1. NbHfN2 in P4/mmm, (001) facet: r2SCAN surface energy per unit area 1.5 J m-2
2. Pd2Ca3P3 in Cmcm: r2SCAN formation energy per atom -1.2 eV per atom
3. In4As3Se in I-42m: r2SCAN+rVV10 elongation of the Wulff shape 1.08, Wulff shape flatness 1, largest {hkl} Wulff area fraction 33 %, average surface energy γ_avg of the Wulff particle 0.46 J m-2, energy of formation for a particle 5 nanometres in size -0.222 eV per atom, Wulff shape sphericity Ψ 0.95
4. BiRbS2 in R-3m: r2SCAN+rVV10 theoretical direct gap E_g^dir 2.06 eV
5. Fe2Ca11N10 in Cm: r2SCAN shear modulus of elasticity 30 GPa, modulus of elasticity 78 GPa
6. Au2PdTi in Pmmn, (100) facet: r2SCAN surface energy per unit area 1.4 J m-2
7. ScAsO4 (scandium arsenate) in P2/c, no spin: HSE06 theoretical VBM–CBM gap 4.7 eV
8. Mg2SnO4 (magnesium orthostannate) in Pbam: HSE06 with spin-orbit coupling where it matters, at 300 K electron density-of-states effective mass (HSE06) 0.33 m0
9. Zr4FeZn3 in P4/mmm, (104) surface, slab: large: RPBE RPBE-calculated hydrogen adsorption energy ΔE_H* -0.79 eV
10. Ba3ZnON2 in P4/mmm: r2SCAN cell volume per atom 22 Å3/atom
11. GaCrCo2 Heusler alloy, (210) facet: r2SCAN surface energy per unit area 2.4 J m-2
12. GaGd3N in Pm-3m, (100) facet: r2SCAN surface energy per unit area 1.1 J m-2
13. SrPtBi2 in P4/nmm: r2SCAN+rVV10 theoretical VBM–CBM gap 0.0 eV
14. V5SiC2 in I4/mcm, (114) facet: r2SCAN surface energy per unit area 3.0 J m-2
15. Pd2SnAs in P21/c, (210) surface: r2SCAN (remark: on (210), next to Pd) E_a(H2(g) dissociative adsorption, r2SCAN) 0.74 eV, r2SCAN dissociative adsorption energy of H2 (adjacent fragments) 0.33 eV, E_TS for H2 dissociation in r2SCAN 0.74 eV
16. HfNiTe2 in Cmce: r2SCAN+rVV10 formation energy per atom -0.7 eV per atom
17. FeSrTeO6 in C2: HSE06 theoretical direct gap E_g^dir 2.21 eV, theoretical band gap with SOC 2.05 eV
18. V8MnCa7O16 in C2: HSE06 crystal density 4.55 g/cm³, decomposition energy ΔE_d (compound minus competing phases) 32 meV per atom
19. In32P31N in P-43m, (221) facet: r2SCAN+rVV10 (remark: may be polar) surface energy per unit area 1.1 J m-2
20. BiSn4Ba3 in I4/mcm: r2SCAN+rVV10 cell volume per atom 35 Å3/atom
21. TiS2 in R-3m, interstitial O: r2SCAN+rVV10, against HSE06's band edges donor level below the CBM 0.43 eV, distance of the deepest charge transition level from the closer band edge 0.22 eV
22. Ti3GaN2 in P63/mmc, interstitial C (C_i): r2SCAN binding energy of a single interstitial C atom -1.89 eV, relaxation volume Ω_rel of an interstitial carbon atom 6.6 Å^3, total magnetic moment of the cell with one extra C atom relative to the pristine cell 0.00 Bohr magnetons
23. Al2Ge2O7 in C2/c, (11-1) facet, slab: large: learned potential, on a structure that it relaxed and DFT didn't E_ads of OH (MLIP energy and geometry, no DFT relaxation) 1.38 eV
24. MnCoRu14 in P4/mmm: r2SCAN K_0 290 GPa